{"compound": "UPt₄B", "space_group": "No. 191", "system": "+1.5% equibiaxial strain in (112̄0), other strain components zero", "method": "DFT-LDA", "near-Fermi-level density of states (DOS, window half-width ≈ 0.4 eV) [states/eV per atom]": 1.543, "spin polarization near EF [%]": 75.53, "highest spin magnetic moment among all atomic sites [μB]": 2.027, "mean in-plane stress σ∥ (positive = tensile) [GPa]": 7.914}
{"compound": "Ag₄Ir₅", "space_group": "No. 139", "method": "MACE-MPA-0 (machine-learned potential)", "B0 [GPa]": 173}
{"compound": "CoIr₃", "space_group": "No. 221", "system": "(001) in-plane biaxial strain of +1.2%", "method": "PET-OMAD-S (machine-learned potential)", "cell volume per atom [Å³ per atom]": 13}
{"compound": "CuHg2AlSe4", "space_group": "I-42m", "method": "r2SCAN meta-GGA", "cell volume per atom [Å³ per atom]": 25}
{"compound": "wurtzite-derived BeSiN₂", "system": "(010) in-plane biaxial strain of -1.5%", "method": "HSE06 hybrid DFT", "theoretical VBM–CBM gap [eV]": 6.5}
{"compound": "rock-salt HfN", "space_group": "Fm-3m", "system": "+1.2% uniaxial strain along [111]", "method": "revTPSS", "near-Fermi-level density of states (DOS, window half-width ≈ 0.2 eV) [states/eV per atom]": 0.303, "average electron speed at the Fermi level [10⁵ m/s]": 10.78, "strain energy [meV atom⁻¹]": 1.622, "σ (uniaxial, tension positive) [GPa]": 3.787}
{"compound": "La₂NiO₄", "space_group": "No. 139", "measured": "La2NiO4 (phase not stated): ordered moment = 1.68 μB (for Ni, neutron diffraction)", "method": "r²SCAN0", "highest spin magnetic moment among all atomic sites [μB]": 1.704}
{"compound": "C₁₈H₁₅BrF₃NO", "space_group": "No. 1", "method": "r²SCAN+D3(BJ)", "average electron effective mass [m_0]": 2.11}
{"compound": "CrPt₆Sb", "space_group": "No. 123", "method": "PBEsol+DMFT", "largest persistent d-electron local moment in the paramagnet [μB]": 3.841, "max. instantaneous d moment [μB]": 4.008}
{"compound": "C6H14N4O4Se2", "space_group": "P-1", "method": "r²SCAN+D3(BJ)", "cell volume per atom [Å³ per atom]": 11}
{"compound": "NbSe₂", "space_group": "No. 186", "system": "+0.5% [112̄0] uniaxial strain", "method": "BEEF-vdW", "near-Fermi-level density of states (DOS, window half-width ≈ 0.4 eV) [states/eV per atom]": 0.748}
{"compound": "Mo₂ZrTiSi₄", "space_group": "No. 6", "method": "WC", "near-Fermi-level density of states (DOS, window half-width ≈ 0.2 eV) [states/eV per atom]": 0.727}
{"compound": "Mn₂Mo₃Pt₂Ni₃", "space_group": "No. 123", "system": "(110) in-plane biaxial strain of -2%", "method": "MACE-MPA-0 (machine-learned potential)", "cell volume per atom [Å³ per atom]": 14}
{"compound": "WCl₆", "space_group": "No. 148", "system": "+2.25% [11̄00]/[112̄0] shear strain", "method": "r²SCAN+D3(BJ)", "remark": "doubtful", "average electron effective mass [m_0]": 1.12}
{"compound": "Pb₇Bi₂", "space_group": "No. 162", "system": "(0001) in-plane biaxial strain of -2.4%", "method": "PET-OMAD-S (machine-learned potential)", "strain energy [meV atom⁻¹]": 7.214, "mean in-plane stress σ∥ (positive = tensile) [GPa]": -1.704}
{"compound": "ZnAl₄As₄S", "space_group": "No. 160", "method": "DFT (PBEsol)", "B0 [GPa]": 72}
{"compound": "BaCoRhP2", "space_group": "I-4m2", "method": "PET-OMat-S (machine-learned potential)", "wavenumber of the lowest-lying optical phonon at the Brillouin zone centre (negative if imaginary) [cm⁻¹]": 83.47}
{"compound": "Ti₂Ta₂Nb₂C₃", "space_group": "No. 12", "system": "(001) in-plane biaxial strain of +0.75%", "method": "r2SCAN meta-GGA", "theoretical VBM–CBM gap [eV]": 0.0}
{"compound": "Y₁₂AlSn₃", "space_group": "No. 123", "system": "+2.25% [110]/[001] shear strain", "method": "MACE-MPA-0 (machine-learned potential)", "strain energy [meV atom⁻¹]": 1.720, "shear stress τ [GPa]": 0.860}
{"compound": "Co₂Pd", "space_group": "No. 164", "method": "MACE-MPA-0 (machine-learned potential)", "E_f [eV/atom]": 0.1}
{"compound": "Ta₃CrW₂C₃", "space_group": "No. 156", "system": "constrained to the Ta₃NbW₂C₃ lattice", "method": "DFT (PBEsol)", "near-Fermi-level density of states (DOS, window half-width ≈ 0.2 eV) [states/eV per atom]": 0.431, "G_VRH [GPa]": 129.4, "VRH-averaged elastic modulus E [GPa]": 324.2, "C11 [GPa]": 432.4, "C12 [GPa]": 123.3, "C13 [GPa]": 118.8}
{"compound": "In2Ga5P7", "space_group": "R3m", "system": "+3% uniaxial strain along [0001]", "method": "r2SCAN meta-GGA", "average electron effective mass [m_0]": 0.10}
{"compound": "Cd5HgS3TeSe2", "space_group": "Cm", "method": "r2SCAN meta-GGA", "cell volume per atom [Å³ per atom]": 28}
{"compound": "Cs₂H₂SSe", "space_group": "No. 2", "system": "under 1.5 GPa", "method": "HSE06 hybrid DFT", "theoretical VBM–CBM gap [eV]": 4.0}